{"formula": "uncovered (0001) face of ruthenium", "case": "C atom (bonded to 3 H, and to 3 Ru of the surface) of intact adsorbed CH3, θ = 0.99 nm⁻²", "xc": "r2SCAN on r2SCAN+rVV10 geometries", "Q_Bader of C (ground state) [e]": -0.40, "Bader atomic charge q(C) in the core-hole final state, hole charge counted [e]": -1.20, "Bader electrons gained by the adsorbate upon core-hole creation (overestimates the charge transfer)": 0.67}